DFT results

With r²SCAN + transition-state theory, we obtain for H interstitial in amorphous In-Ga-Zn-O (In:Ga:Zn = 1:2:1) (171-atom cell, configuration 6) (remark: a learned potential made the glass; the activation energy is too high, to judge by measurements) a log₁₀ D_eff (cm² s⁻¹) at 300 °C, accounting for trapping in charge state -1, with the Fermi level at the conduction-band minimum of -12.2 and a log₁₀ D_eff (cm² s⁻¹) at 400 °C, accounting for trapping in charge state -1, with the Fermi level at the conduction-band minimum of -10.6. Calculations on an O vacancy in amorphous InGaZnO4 (cooled at 270 K/ps) (168-atom sample no. 3) with HSE06 + transition-state theory with r²SCAN prefactors (remark: a learned potential made the glass; not checked against measurements; corrected for the glass's own relaxation) yield a log₁₀ D_eff (cm² s⁻¹) at 100 °C, accounting for trapping in charge state 0, with the Fermi level at the conduction-band minimum of -22.5, a log₁₀ D_eff (cm² s⁻¹) at 200 °C, accounting for trapping in charge state 0, with the Fermi level at the conduction-band minimum of -17.8, a log₁₀ D_eff (cm² s⁻¹) at 300 °C, accounting for trapping in charge state 0, with the Fermi level at the conduction-band minimum of -14.8 and a log₁₀ D_eff (cm² s⁻¹) at 400 °C, accounting for trapping in charge state 0, with the Fermi level at the conduction-band minimum of -12.6. With r²SCAN + transition-state theory, we obtain for V_O in amorphous In-Ga-Zn-O (In:Ga:Zn = 2:3:1 at. ratio) (174-atom cell, configuration 2) (remark: a learned potential made the glass; not checked against measurements; corrected for the glass's own relaxation) a log₁₀ D_eff (cm² s⁻¹) at 100 °C, accounting for trapping in charge state 0, with the Fermi level at the conduction-band minimum of -25.7, a log₁₀ D_eff (cm² s⁻¹) at 200 °C, accounting for trapping in charge state 0, with the Fermi level at the conduction-band minimum of -20.6, a log₁₀ D_eff (cm² s⁻¹) at 300 °C, accounting for trapping in charge state 0, with the Fermi level at the conduction-band minimum of -17.3 and a log₁₀ D_eff (cm² s⁻¹) at 400 °C, accounting for trapping in charge state 0, with the Fermi level at the conduction-band minimum of -15.0. With HSE06 (relaxed in HSE06) + transition-state theory with r²SCAN prefactors, we obtain for V_O in amorphous In-Ga-Zn-O (In:Ga:Zn = 1:4:1 at. ratio) (mean across samples) (remark: a learned potential made the glass; not checked against measurements) a log₁₀ D_eff (cm² s⁻¹) at 100 °C, accounting for trapping in charge state 0, with the Fermi level at the conduction-band minimum of -26.1, a log₁₀ D_eff (cm² s⁻¹) at 200 °C, accounting for trapping in charge state 0, with the Fermi level at the conduction-band minimum of -20.8, a log₁₀ D_eff (cm² s⁻¹) at 300 °C, accounting for trapping in charge state 0, with the Fermi level at the conduction-band minimum of -17.3 and a log₁₀ D_eff (cm² s⁻¹) at 400 °C, accounting for trapping in charge state 0, with the Fermi level at the conduction-band minimum of -14.8.